First-principles data

crystal	space group	case	method	remark	result
NbW3CN3	P-6m2	-	r2SCAN+rVV10	-	average DOS within approximately ±0.4 eV of the Fermi level 0.336 states/eV per atom
Al8Cr5	R3m	point defect Ge_{Al} (next to 9 Al and 3 Cr), site fraction 1/16	DFT-r2SCAN	doubtful	average DOS within approximately ±0.4 eV of the Fermi level 0.488 states/eV per atom; spin polarisation near the Fermi level -14.99 %; net spin magnetization integrated over the cell 8.768 μB; largest on-site spin moment 2.833 μB
rock-salt scandium monosulfide	Fm-3m	-	TASK	-	average DOS within approximately ±0.4 eV of the Fermi level 0.528 states/eV per atom
CoSi4	P3121	-	DFT-HSE06	-	average DOS within approximately ±0.4 eV of the Fermi level 0.177 states/eV per atom
Ta2AlC MAX phase	P63/mmc	Li substituting for Ta, 1 in 16	DFT-r2SCAN	-	average DOS within approximately ±0.4 eV of the Fermi level 0.285 states/eV per atom
V2Zr3C5	R-3m	point defect Hf_{Zr} (site 2 of 2), site fraction 1/12	HSE12s	doubtful: the cells may differ in a second way, such as a distortion that only some of them made, so their differences needn't come from the stated change	average DOS within approximately ±0.4 eV of the Fermi level 0.156 states/eV per atom
D019 Ir3W	P63/mmc	point defect Cu_{Ir}, site fraction 1/18	HSE12s	-	average DOS within approximately ±0.4 eV of the Fermi level 0.448 states/eV per atom
NbRhSi	Pnma	-	DFT-PBEsol	-	average DOS within approximately ±0.4 eV of the Fermi level 0.421 states/eV per atom